{"formula": "Fe2PtCo5Ni", "sg": "Cm", "xc": "EAM (force field)", "Voigt–Reuss–Hill shear modulus [GPa]": 46.61, "Hill Young's modulus EH [GPa]": 128.4, "largest normal-mode wavenumber at the simulation cell's Brillouin-zone center [cm⁻¹]": 298.7, "enthalpy of mixing ΔH_mix from the C2/m end members Fe2PtNi6 and Fe2PtCo6 [meV per atom]": -0.038, "Poisson's ratio (Voigt–Reuss–Hill average)": 0.377, "longitudinal wave speed cL in a polycrystal [km/s]": 4.705}
{"formula": "V3W3Ge2", "sg": "R32", "case": "(10-10) surface plane, 5.9 Å film", "xc": "HSE06 hybrid DFT", "density of states within about 0.2 eV of the Fermi energy [states/eV per atom]": 0.415}
{"formula": "PdNb2Se3S3", "sg": "Cm", "xc": "optB88-vdW", "remark": "doubtful: it includes the strain energy of another functional's geometry", "enthalpy of formation [eV per atom]": -0.9}
{"formula": "MgHf2Zr", "sg": "P4mm", "case": "In substitutional on Mg (In_{Mg}), 1 in 9", "xc": "r2SCAN meta-GGA", "substitution energy [eV]": -1.1}
{"formula": "Pd4Ni5", "sg": "I4/mmm", "xc": "PET-OMat-S (machine-learned potential)", "bulk modulus B0 [GPa]": 179}
{"formula": "La3InGe", "sg": "Fmmm", "xc": "HSE06 hybrid DFT", "remark": "doubtful: it includes the strain energy of another functional's geometry", "enthalpy of formation [eV per atom]": -0.7}
{"formula": "Nb3CrAl2C2", "sg": "P3m1", "case": "neutral Al-on-Nb antisite (site 3 of 3), 32-atom cell, from the pure elements", "xc": "HSE06 hybrid DFT", "remark": "doubtful: it includes the strain energy of another functional's geometry", "defect formation enthalpy ΔHf [eV]": 1.8}
{"formula": "Sc2Ge2Se5", "sg": "Cm", "case": "(010) surface plane, 8.2 Å film", "xc": "HISS", "E_vac − E_CBM [eV]": 3.3}